First-principles data

Q: What does r²SCAN give for a near-interface V_O plus H for Al2O3 on As-terminated In0.5Ga0.5As(001) (1.0 Å into the amorphous Al2O3 from interface 1, the upper As-terminated (001) face of In0.5Ga0.5As against Al2O3) (remark: one site in one model; includes a wider rearrangement of the stack; not checked against measurements)?
A: The binding energy of H relative to an interstitial H 5.0 Å into the amorphous Al2O3, EF at the valence-band maximum of In0.5Ga0.5As (positive = bound) is -0.42 eV, the binding energy of H referenced to interstitial H (5.0 Å into the amorphous Al2O3), Fermi energy at mid-gap of In0.5Ga0.5As, positive = bound is -0.61 eV and the binding energy of H referenced to interstitial H (5.0 Å into the amorphous Al2O3), Fermi energy at the CBM of In0.5Ga0.5As, positive = bound is -0.81 eV.